Simulation summary

* Ta4Cr3 (space group P6/mmm), neutral Ta vacancy (14-fold site), 28-atom cell, Cr-rich: DFT (PBEsol) defect formation enthalpy ΔH_f 3.16 eV
* cristobalite-type PNO (space group I2_12_12_1, no. 24), As atom occupying a P lattice site, on 1 of 12 sublattice sites: DFT (r2SCAN) (remark: doubtful: the cell isn't fully relaxed) computed width of the largest electronic gap close to E_F 4.713 eV, computed energy separation between the highest filled and lowest empty states 4.713 eV
* Cs2CaClI3 (010) (space group Immm, no. 71), film 12.1 angstroms in thickness: DFT (PBEsol) ionization potential (IP) 5.62 eV
* hexagonal TiB2, Ca atom occupying a Ti lattice site, on 1 of 8 sublattice sites: hybrid DFT (HSE06) substitution energy E_sub 4.70 eV
* Pd8Zn2P (space group P4/mmm): DFT (r2SCAN) density of states N(E) averaged over approximately E_F ± 0.4 eV 0.631 states/eV per atom
* Cs4HF3 (space group Pm-3m, no. 221), O atom occupying a F lattice site, on 1 of 12 sublattice sites: hybrid DFT (HSE06) (remark: doubtful: it includes the strain energy of another functional's geometry) substitution energy E_sub 4.09 eV
* Ba2N6BrCl (space group Pm, no. 6): hybrid DFT (HSE06) optical transition energy (median) 9.224 eV, alloy formation enthalpy from the P21/m parent compounds BaN3Cl and BaN3Br 3.839 meV atom⁻¹
* AlB2-type ZrB2, Nb atom occupying a Zr lattice site, on 1 of 8 sublattice sites: hybrid DFT (HSE06) density of states N(E) averaged over approximately E_F ± 0.4 eV 0.128 states/eV per atom